{"compound": "the gas-phase dissociative electron attachment e⁻ + TaCl5(py) → TaCl4(py) + Cl⁻", "system": "py: pyridine", "method": "PBE0-D3(BJ)//ωB97X-D3(BJ)", "remark": "not checked against measurements", "thermochemical threshold at 0 K [eV]": 0.21}